First-principles data

CaO2 (Pna21) / r2SCAN / formation energy: -2.16 eV per atom; vs expt.: CaO2 (I4/mmm): formation enthalpy = -652.7 kJ/mol (298 K)
cobalt dioxide (P-4m2, #115) / r2SCAN+U+rVV10 / formation energy: -0.51 eV per atom
LiBaBi (P-6m2, #187) / r2SCAN+rVV10 / formation energy: -0.98 eV per atom
ordered NaTa0.5Nb0.5O3 (R3, #146) / r2SCAN / formation energy: -2.82 eV per atom